Computed values

Task: estimate the DFT-r2SCAN result for Pt3S2 in R32.
Answer: E_form -0.06 eV per atom

Q: What does DFT-PBEsol give for NbAu3 in Pmmn?
A: The volume per atom is 17.0 Å³ per atom.

Task: estimate the vdW-DF result for ScTi5 in P-62m.
Answer: volume per atom 18.8 Å³ per atom

Task: estimate the DFT-PBEsol result for Ba2O7Sb2 in Imma.
Answer: E_form -2.11 eV per atom

Q: What does DFT-HSE06 give for BiGa2LaO6 in R3?
A: The calculated E_g^dir is 4.567 eV.

Task: estimate the DFT (LDA) result for InIrMgZr in F-43m.
Answer: B_0 151 GPa

Q: What does DFT-PBEsol give for Au3KNa2PSb in R3m (biaxially strained by -1.6% in the (0001) plane) (remark: without LO-TO splitting)?
A: The top zone-centre optical mode is 327 1/cm.

Task: estimate the DFT-PBEsol result for ordered Mg0.5Hg0.5Te in Pmn21 (remark: without LO-TO splitting).
Answer: top zone-centre optical mode 223 1/cm

Task: estimate the DFT-r2SCAN result for CsAcTe2 in P63/mmc.
Answer: E_form -1.80 eV per atom

Q: What does r²SCAN+SOC give for C4HfNbV2 in Pmm2?
A: The electronic density of states near the Fermi level (within about 0.2 eV) is 0.409 states/eV per atom.

Task: estimate the DFT-PBEsol result for LiPbRuTa in F-43m.
Answer: calculated E_g^dir 1.445 eV

Task: estimate the vdW-DF result for RhPt3 in Pm-3m (remark: without LO-TO splitting).
Answer: top zone-centre optical mode 183 1/cm